First-principles data

Crystal	Symmetry	System	measured	Theory	Remark	Result
HgCr2S4	Fd-3m	-2% uniaxial strain along [001]	unstrained HgCr2S4 (Fd-3m): ordered moment 2.71 μB (for Cr, 4.2 K)	LDA	-	density of states within about 0.4 eV of the Fermi level 0.112 states/eV per atom; spin polarisation near the Fermi level 30.92 %; largest spin moment on one atom 2.968 μB
ordered WSe₁.₅S₀.₅	-	sheet	-	PBE	-	electron affinity 3.62 eV
KSrNb2O6	P4/mmm	-	-	LAK	doubtful: it includes the strain energy of another functional's geometry	energy of formation -3.07 eV per atom
BaSrHfNbO6	F-43m	-	-	PBE	-	density of states within about 0.2 eV of the Fermi level 0.223 states/eV per atom
trigonal TiSiC₂	P3m1	P3m1 order with 38% unlike pairs	-	PBE	-	density 3.514 g/cm³; mean distance to the nearest neighbour 1.943 Å; lattice constant a 3.196 Å; lattice constant c 21.37 Å
orthorhombic TiTaWMo	Cmm2	-	-	LDA	-	volume 15.7 Å³ per atom
cubic BZO	Pm3̄m	+1.6% uniaxial strain along [111], other dimensions held	unstrained BaZrO3 (Pm-3m): electronic permittivity 4	PBEsol	-	mean electronic relative permittivity 4.919
monoclinic ordered Hf₀.₈₇₅Zr₀.₁₂₅C	C2/m	at 5 GPa	-	LDA	-	density of states within about 0.4 eV of the Fermi level 0.140 states/eV per atom
rhombohedral In₅Al₂N₅Sb₂	R3m	-	-	PBEsol	-	density of states within about 0.4 eV of the Fermi level 0.231 states/eV per atom
3R-copper indium oxide	-	+2.25% biaxial strain in the (11-20) plane	-	HSEsol	-	calculated smallest direct gap 2.321 eV
HfWO5	Pm	-	-	PBEsol	-	energy of formation -2.68 eV per atom
tetragonal strontium stannate	I4/mcm	+3% biaxial strain in the (100) plane	-	r²SCAN	-	mean in-plane stress, positive in tension 8.267 GPa
Y3Al2BN6	P3m1	on the lattice of In3Al2BN6	-	r²SCAN	-	mean distance to the nearest neighbour 1.870 Å; mean distance from the Y site to its 4 nearest neighbours 2.129 Å
monoclinic ordered Pt₂Ge₀.₅Si₀.₅	C2/m	-	-	optB86b-vdW	-	density of states within about 0.2 eV of the Fermi level 0.256 states/eV per atom
SnGe2Si3N8	Pm	-	-	SevenNet-0 (machine-learned potential)	without LO-TO splitting	top optical phonon 990 cm⁻¹
tetragonal RbK₂VF₇	P4/mbm	-	-	PBE+U	-	volume 17.4 Å³ per atom